4H-SiC crystal grown in hydrogen (10^−1 bar, 2100 °C, anion share 0.9) with Al incorporated at 10^20.3 cm⁻³ | HSE06 with charged-cell correction (remark: hydrogen from H2 or its compound with the anion, whichever gives it the lower chemical potential) | EA − EV 0.213 eV
Cu2O, doped with 10^18 cm⁻³ Li, grown at 1100 °C with anion share 0.7 and 10^−2 bar of hydrogen, annealed at 400 °C | VASP (PBEsol with hybrid band edges) (remark: hydrogen from H2 or its compound with the anion, whichever gives it the lower chemical potential) | EA − EV 0.145 eV | log₁₀(solubility/cm⁻³) 21.25
GeO2 with 5% SnO2, doped with 10^15 cm⁻³ In, grown at 800 °C with anion share 1 and 10^−1 bar of hydrogen, annealed at 750 °C | VASP (PBEsol with hybrid band edges) (remark: hydrogen from H2 or its compound with the anion, whichever gives it the lower chemical potential) | EA − EV 0.118 eV
Be-doped GaAs (10^18.5 cm⁻³) grown at 850 °C with an anion share of 0.5 | HSE (33% exact exchange) with PBEsol spin-orbit shift | EA − EV 0.0205 eV
crystal of WSe2 with niobium doping of 10^20.65 per cm³, thermally annealed at 775 °C following 1100 °C growth at anion share 0.55 under hydrogen at 10^−3 bar | HSE06 with PBEsol spin-orbit shift | EA − EV 0.139 eV
crystal of ZnO with lithium doping of 10^15 per cm³, thermally annealed at 750 °C following 1000 °C growth at anion share 0.84 under hydrogen at 10^−1 bar | HSE (33% exact exchange) with charged-cell correction (remark: hydrogen from H2 or its compound with the anion, whichever gives it the lower chemical potential) | EA − EV 0.499 eV
crystal of AlN with magnesium doping of 10^16.7 per cm³, thermally annealed at 800 °C following 1400 °C growth at anion share 0.9 under hydrogen at 10^−2 bar | VASP (PBEsol) (remark: hydrogen from H2 or its compound with the anion, whichever gives it the lower chemical potential) | EA − EV 0.253 eV
CuGaSe2, doped with 10^19 cm⁻³ Li, grown at 700 °C with anion share 1 and copper share 1 | HSE with 33% exact exchange | EA − EV 0.0408 eV
400 °C-grown Ge with 10^20.4/cm³ Ga doping | HSE (25% exact exchange in Si, 33% in Ge) | EA − EV 0.00983 eV
cubic GaN, doped with 10^16 cm⁻³ Zn, grown at 1000 °C with anion share 1 | VASP (PBEsol with hybrid band edges) | EA − EV 0.370 eV
CuScO2 doped to 10^20.4 cm⁻³ with calcium, grown at 1100 °C in 10^0 bar of hydrogen with anion and copper shares of 1 and 0.5 respectively, and subsequently annealed at 400 °C | VASP (PBEsol with hybrid band edges) (remark: hydrogen from H2 or its compound with the anion, whichever gives it the lower chemical potential) | EA − EV 0.256 eV
CuGaO2, doped with 10^19.7 cm⁻³ Mg, grown at 650 °C with anion share 0.6 and copper share 1 | HSE06 with PBEsol spin-orbit and vibrational shifts | EA − EV 0.452 eV
Li-doped CdTe (10^16.75 cm⁻³) grown at 1000 °C with an anion share of 0.8 | HSE (33% exchange) with PBEsol spin-orbit shift | EA − EV 0.0498 eV
Cd-doped InSe (10^17.5 cm⁻³) grown at 600 °C with an anion share of 0.6 | HSE06 defect energies | EA − EV 0.137 eV
Na-doped SnSe (10^19.9 cm⁻³) grown at 500 °C with an anion share of 1 | HSE (33% exact exchange) | EA − EV 0.00300 eV
Be-doped GaP (10^19.3 cm⁻³) grown at 1000 °C with an anion share of 0.5 | HSE (33% exact exchange) with charged-cell correction | EA − EV 0.0392 eV
solid solution of 50 mol% ZnTe in CdTe, Li-doped at a level of 10^20.6 cm⁻³, grown under hydrogen (10^0 bar, 1000 °C, anion share 1) and thermally annealed at 600 °C | HSE (33% exact exchange) with PBEsol spin-orbit shift | EA − EV 0.0472 eV
magnesium-doped GaN with a dopant concentration of 10^15 cm⁻³, grown at 1100 °C with anion share 1 and a hydrogen partial pressure of 10^−2 bar | VASP (PBEsol) (remark: hydrogen from H2 or its compound with the anion, whichever gives it the lower chemical potential) | EA − EV 0.218 eV
Na-doped CuI (10^17 cm⁻³) grown at 250 °C with an anion share of 0.74 | HSE (33% exact exchange) with PBEsol spin-orbit shift | EA − EV 0.150 eV
gallium-doped GeO2 with a dopant concentration of 10^18 cm⁻³, grown at 1000 °C with anion share 1 and a hydrogen partial pressure of 10^0 bar | VASP (PBEsol with hybrid band edges) (remark: hydrogen from H2 or its compound with the anion, whichever gives it the lower chemical potential) | EA − EV 0.178 eV
beryllium-doped BP containing 15 mol% BAs, with a dopant concentration of 10^20.4 cm⁻³, grown at 725 °C and anion share 0.6 | Our DFT code (r²SCAN) | EA − EV 0.0687 eV
lithium-doped CuBr containing 35 mol% CuI, with a dopant concentration of 10^17.9 cm⁻³, grown at 230 °C and anion share 1 | HSE (33% exact exchange) with PBEsol spin-orbit and vibrational edge shifts | EA − EV 0.207 eV
Nb-doped MoSe2 (10^16.77 cm⁻³) grown at 440 °C with an anion share of 0 | HSE06 with PBEsol spin-orbit shift | EA − EV 0.151 eV
Sb-doped MoTe2 (10^18.4 cm⁻³) grown at 650 °C with an anion share of 0.3 | HSE06 with charged-cell correction | EA − EV 0.189 eV
niobium-doped WSe2 containing 30 mol% WS2, with a dopant concentration of 10^20.62 cm⁻³, grown at 820 °C and anion share 0.7 | HSE06 with charged-cell correction | EA − EV 0.151 eV